Computed values

* PdLaSiGe (space group Amm2, no. 38): optB88-vdW density of electronic states g(E) within roughly 0.4 eV on either side of the Fermi level 0.432 states/eV per atom
* Ti2TaMoSi4 (space group Pmm2), neutral Mo-on-Ti antisite (next to 4 Mo, 6 Si and 2 Ti), 32-atom cell: HSE06 density of electronic states g(E) within roughly 0.4 eV on either side of the Fermi level 0.337 states/eV per atom
* Zr3In2Al (space group P4/mmm), neutral H interstitial, 24-atom cell: PBEsol density of electronic states g(E) within roughly 0.4 eV on either side of the Fermi level 0.650 states/eV per atom
* α-VSr₂O₄ (space group I4/mmm, no. 139), Mo incorporated on the vanadium sublattice (Mo_V), 1 in 5: PBEsol density of electronic states g(E) within roughly 0.4 eV on either side of the Fermi level 0.298 states/eV per atom, spin polarisation near the Fermi level 59.23 %, cell spin magnetic moment 4.774 μB, highest spin magnetic moment among all atomic sites 0.762 μB
* TiNbZn6 (space group P4/mmm): BEEF-vdW density of electronic states g(E) within roughly 0.4 eV on either side of the Fermi level 0.566 states/eV per atom
* PtRh₃ (space group Pm-3m, no. 221), Au incorporated on the Rh sublattice (Au_Rh), 1 in 24: r2SCAN density of electronic states g(E) within roughly 0.4 eV on either side of the Fermi level 1.471 states/eV per atom
* Y2Rh3PdIn2 (space group P3m1), neutral Y-on-In antisite (next to 6 Rh), 32-atom cell: HISS density of electronic states g(E) within roughly 0.4 eV on either side of the Fermi level 0.420 states/eV per atom
* Pt3Sn2 (space group Cmcm), neutral H interstitial, 30-atom cell: r2SCAN+D3(BJ)-ATM density of electronic states g(E) within roughly 0.4 eV on either side of the Fermi level 0.342 states/eV per atom
* ScBa₂P₂ (space group C2/c, no. 15), neutral Ba-site vacancy (V_Ba), 30-atom cell: HSE06 density of electronic states g(E) within roughly 0.4 eV on either side of the Fermi level 0.495 states/eV per atom
* Au₄Pd₅Mg₄ (space group C2/m, no. 12), Hg incorporated on the Au sublattice (Hg_Au) (site 1 of 2), 12.5% Hg: r2SCAN+rVV10 density of electronic states g(E) within roughly 0.4 eV on either side of the Fermi level 0.327 states/eV per atom
* Sr3LiIn2 (space group P2/m): PBEsol density of electronic states g(E) within roughly 0.4 eV on either side of the Fermi level 0.726 states/eV per atom, isotropic shear modulus μ (Hill approximation) 16.03 GPa, VRH Young's modulus 39.51 GPa, Poisson's ratio (Hill) 0.232, longitudinal sound velocity vl (polycrystalline) 3.303 km s⁻¹, polycrystalline transverse sound velocity 1.951 km s⁻¹
* Sc₅Se₄ (space group I4/m, no. 87), Br incorporated on the Se sublattice (Br_Se), 1 in 12: HISS density of electronic states g(E) within roughly 0.4 eV on either side of the Fermi level 0.596 states/eV per atom
* CuPdPt₂Sc₄ (space group R-3m, no. 166): HSE06 density of electronic states g(E) within roughly 0.4 eV on either side of the Fermi level 0.472 states/eV per atom
* Sn₃In₃Au₄Sb₂ (space group Cm, no. 8): r2SCAN density of electronic states g(E) within roughly 0.4 eV on either side of the Fermi level 0.378 states/eV per atom
* Ir₃Si (space group I4/mcm, no. 140): PBEsol density of electronic states g(E) within roughly 0.4 eV on either side of the Fermi level 0.580 states/eV per atom
* WGe2 (space group I4/mmm), Ni substituting for Ge, 10% Ni: GAM density of electronic states g(E) within roughly 0.4 eV on either side of the Fermi level 0.418 states/eV per atom
* IrMoNbZr (space group F-43m, no. 216), neutral Zr antisite on the Ir site (Zr_Ir), 32-atom cell: optB88-vdW density of electronic states g(E) within roughly 0.4 eV on either side of the Fermi level 0.542 states/eV per atom
* SnTiNb2S8 (space group C2): LDA density of electronic states g(E) within roughly 0.4 eV on either side of the Fermi level 0.447 states/eV per atom
* Heusler Ga₂IrLi, Si incorporated on the Ga sublattice (Si_Ga), 1 in 16: PBEsol density of electronic states g(E) within roughly 0.4 eV on either side of the Fermi level 0.404 states/eV per atom
* HfSi₂ (space group C2/c, no. 15), Nb incorporated on the Hf sublattice (Nb_Hf), 1 in 10: optPBE-vdW density of electronic states g(E) within roughly 0.4 eV on either side of the Fermi level 0.300 states/eV per atom
* WNb₂TiC₂ (space group Pm, no. 6), O incorporated on the C sublattice (O_C) (next to 5 Nb and 1 Ti), 1 in 8: HSE06 density of electronic states g(E) within roughly 0.4 eV on either side of the Fermi level 0.297 states/eV per atom
* Zn₂Nb₈C₄AsP (space group Imm2, no. 44): PBEsol density of electronic states g(E) within roughly 0.4 eV on either side of the Fermi level 0.343 states/eV per atom, energy relative to the composition-weighted average of Nb₄ZnC₂P and Nb₄ZnC₂As in their P-6m2 forms 3.879 meV per atom
* GaPdLa (space group P-6m2, no. 187), Al incorporated on the Ga sublattice (Al_Ga), 1 in 12: TM density of electronic states g(E) within roughly 0.4 eV on either side of the Fermi level 0.800 states/eV per atom
* BiIn₂Se₄ (space group Imma, no. 74), Pb incorporated on the In sublattice (Pb_In) (6-fold site), 1 in 8: HSEsol density of electronic states g(E) within roughly 0.4 eV on either side of the Fermi level 0.161 states/eV per atom